Computed values

OFR2 gives neutral antisite iridium on the calcium sublattice (8-fold site) in calcium iridium gallium silicide (Ca2Ir2GaSi) in P4mm (relative to the pure elements, supercell of 24 atoms) (remark: doubtful: it includes the strain energy of another functional's geometry) a defect formation enthalpy ΔHf of 2.84 eV.
MACE-MPA-0 (machine-learned potential) predicts that the (111) surface plane of L12 Cu3Ag in Pm-3m (6.4 Å thick film) has a γ_surf of 0.98 J/m².
DFT-r2SCAN gives a neutral missing beryllium atom in beryllium zinc telluride (BeZnTe2) in P-4m2 (calculated in a cell of 32 atoms) (remark: doubtful: the moment doesn't fit the electron count, so bands are partly filled on this k-mesh) a total spin magnetic moment of the cell of 0.889 μ_B and a largest atomic spin magnetic moment of 0.074 μ_B.
DFT-HSE06 gives the (11-20) surface plane of zirconium vanadium carbide (ZrV3C4) in R-3m (6.0 Å thick film) a calculated Eg of 0.00 eV.
DFT (LDA) predicts that the (11-20) surface of Zr2AlC in R-3m (9.9 Å film) has a N(E) within ~0.2 eV of EF of 0.705 states/eV per atom.
SOGGA predicts that a neutral missing oxygen atom (2-fold site) in magnesium vanadium oxide (Mg2V2O7) in C2/m (calculated in a cell of 33 atoms) has a total spin magnetic moment of the cell of 1.999 μ_B and a largest atomic spin magnetic moment of 0.749 μ_B.
HSE06+D3(BJ) gives Sb4AsTe7 in P-3m1 a N(E) within ~0.4 eV of EF of 0.324 states/eV per atom.
DFT-PBEsol gives the (10-10) surface plane of PtNi5 intermetallic in P-3m1 (6.6 Å thick film) a γ_surf of 2.35 J/m².
HISS gives the (001) surface plane of ScAu8Ga2 intermetallic in C2/m (13.0 Å thick film) a calculated Eg of 0.00 eV.
DFT-HSE06 gives the (11-20) surface of Li4BaAs2 in R-3m (11.1 Å film) a conduction band minimum below the vacuum level of 2.50 eV.
MACE-MPA-0 (machine-learned potential) predicts that rubidium sodium cadmium oxide (RbNaCdO2) in C2/c has a lowest ω_opt(Γ) (< 0 if imaginary) of 27.51 cm^-1.
r²SCAN+rVV10 gives the (100) surface plane of sodium nickel oxide (NaNiO2) in Pmmn (11.2 Å thick film) a N(E) within ~0.2 eV of EF of 0.280 states/eV per atom, a spin polarization around the Fermi energy of -21.99 % and a largest atomic spin magnetic moment of 1.517 μ_B.
DFT-PBEsol gives silver-site zinc (site 3 of 3) in PdNi2Ag3In9 intermetallic in P3m1 (site fraction 1/9) a N(E) within ~0.4 eV of EF of 0.318 states/eV per atom.
rev-vdW-DF2 gives GeS in P63mc a formation energy per atom of -0.33 eV atom⁻¹. Experimentally, GeS (Pnma) has a formation enthalpy of -69 kJ/mol (298 K).
DFT-PBEsol predicts that the (100) surface plane of Zn3S2Te in Imm2 (9.9 Å thick film) has a calculated minimum direct band gap of 2.132 eV.
DFT-PBEsol predicts that Co3NiAg2Al6 intermetallic in I4mm has a B0 of 148 GPa.